First-principles data

At the DD-RSH-CAM level, substitutional Sc on the In site in indium monophosphide shows a shortest Sc–P separation, defect charge 0 of 2.53 Å and a Sc dopant offset from the lattice site at q = 0 of 0.08 Å.